First-principles data

According to r2SCAN, monoclinic SmEr3S6 [P21/m, monoclinic] has an average self-force constant of Sm of 115 N/m, an average self-force constant of Er of 142 N/m and an average self-force constant of S of 114 N/m.

At the r2SCAN with spin–orbit coupling level, holes in TlPd3O4 [Fm-3m] (remark: The undoped crystal's own electrons and holes change the coefficient by 10 μV/K or more up to 10¹⁸ per cm³ at 900 K, and the second set's often at heavier doping and lower temperature too. Those values hang on the gap, and on giving electrons and holes the same relaxation time. r2SCAN usually makes a gap too narrow. HSE06 gives these bands a gap of 1.96 eV) shows a highest power factor normalised by the relaxation time at 300 K of 9.5 ×10¹⁰ W/(m K² s), a highest power factor normalised by the relaxation time at 600 K of 18 ×10¹⁰ W/(m K² s) and a highest power factor normalised by the relaxation time at 900 K of 21 ×10¹⁰ W/(m K² s).

At the r2SCAN+U and HSE06 level, rhombohedral YBi2NiO6 [R3, rhombohedral] shows a clamped-ion dielectric permittivity ε(∞) of 6.46, an ionic contribution to the dielectric constant of 31.0, a refraction index of 2.54, an optical birefringence of 0.101, a reflectivity below the band gap of 0.189 and an electronic polarizability of 21.5 Å³ per formula unit.

According to r2SCAN with spin–orbit coupling, orthorhombic HfTe5 [Cmcm, orthorhombic] (remark: The undoped crystal's own electrons and holes change the coefficient by 10 μV/K or more up to 10¹⁹ per cm³ at 300 K, up to 10²⁰ at 600 K and up to 10²⁰ at 900 K, and the second set's often at heavier doping and lower temperature too. Those values, of which some even have their sign reversed, hang on the gap, and on giving electrons and holes the same relaxation time. r2SCAN can close a real gap. HSE06 gives these bands a gap of 0.06 eV) has a σc/τ (undoped, 300 K) of 2.8 ×10¹⁸ per Ω m s, a σc/τ (undoped, 600 K) of 13 ×10¹⁸ per Ω m s and a σc/τ (undoped, 900 K) of 26 ×10¹⁸ per Ω m s.

At the r2SCAN level, Ca2Pd3O8 [R-3m] shows a phonon free energy at 50 K of 71 meV/atom, a phonon free energy at 100 K of 70 meV/atom, a phonon free energy at 200 K of 64 meV/atom, a phonon free energy at 298 K of 50 meV/atom, a phonon free energy at 600 K of -26 meV/atom and a phonon free energy at 1000 K of -183 meV/atom.

According to r2SCAN with spin–orbit coupling, tetragonal AgHg2AlS4 [I-42m, tetragonal] (remark: The undoped crystal's own electrons and holes change the coefficient by 10 μV/K or more up to 10¹⁹ per cm³ at 900 K, and the second set's often at heavier doping and lower temperature too. Those values, of which some even have their sign reversed, hang on the gap, and on giving electrons and holes the same relaxation time. r2SCAN usually makes a gap too narrow. HSE06 gives these bands a gap of 1.55 eV) has an undoped thermopower S at 600 K with relaxation time inversely proportional to the DOS of -626 μV/K and an undoped thermopower S at 900 K with relaxation time inversely proportional to the DOS of -392 μV/K.

According to r2SCAN, tetragonal La3As2O7Cl [P42/mnm, tetragonal] (remark: has imaginary modes) has a lowest phonon frequency ω_min (imaginary shown as negative) of -47 cm^-1 and a maximum phonon frequency of 798 cm^-1.

At the r2SCAN+U level, monoclinic CuMgCoF6 [C2/c, monoclinic] (T/K = 600) shows a median mean free path of heat-carrying phonons of 3.3 nm, a median vg (heat carriers) of 2.6 km/s and a median lifetime of the phonons responsible for heat conduction of 1.2 ps.

At the HSE06 level, orthorhombic AgAuF7 [Pnma, orthorhombic] shows a clamped-ion dielectric permittivity ε(∞) of 3.11, a refraction index of 1.76, an optical birefringence of 0.298, a reflectivity below the band gap of 0.076 and an electronic polarizability of 13.7 Å³ per formula unit.

According to r2SCAN, monoclinic Sr2CuF8 [C2/m, monoclinic] (remark: has imaginary modes; without LO-TO splitting) has an ω_max(Γ) of 661 cm^-1.

According to r2SCAN, monoclinic KLaP4O12 [P21, monoclinic] has a 1D u_rms(K) at 0 K of 0.067 Å, a 1D u_rms(La) at 0 K of 0.034 Å, a 1D u_rms(P) at 0 K of 0.043 Å and a 1D u_rms(O) at 0 K of 0.063 Å.

According to r2SCAN+U, rhombohedral ZnMn2SnO6 [R3, rhombohedral] (T/K = 300) has an a-axis phonon thermal conductivity κph of 6.4 W/mK, a κ_lat (b axis) of 6.4 W/mK and a lattice thermal conductivity along the c axis of 4.7 W/mK.

At the r2SCAN+U level, monoclinic PbFeP2O7 [P21/c, monoclinic] (T/K = 600) shows a third- to second-order force ratio F3/F2 in percent at classical thermal displacements of 19, a percentage contribution of four-phonon processes to the scattering of heat-carrying phonons of 23 and a percentage of κ_lat carried by phonon coherences of 61.

At the r2SCAN level, pyrochlore Lu2Ge2O7 [Fd-3m, cubic] shows an average self-force constant of Lu of 233 N/m, an average self-force constant of Ge of 421 N/m and an average self-force constant of O of 250 N/m.

According to r2SCAN, monoclinic Ba5Bi2O10 [Cc, monoclinic] (T/K = 300) has a phonon thermal conductivity (κph) of 0.75 W/mK, a lattice thermal conductivity κ_pure of isotopically pure material of 0.75 W/mK, a lattice thermal conductivity at a crystallite size of 100 nm of 0.70 W/mK, a lattice thermal diffusivity of 0.39 mm²/s, a volumetric specific heat at constant volume of 1.94 MJ/(m³ K) and a heat-capacity-weighted anharmonic linewidth (% of frequency) of 6.2.

According to r2SCAN, rhombohedral NaTlS2 [R-3m, rhombohedral] has a specific heat at constant volume at 298 K of 0.325 kJ/(kg K).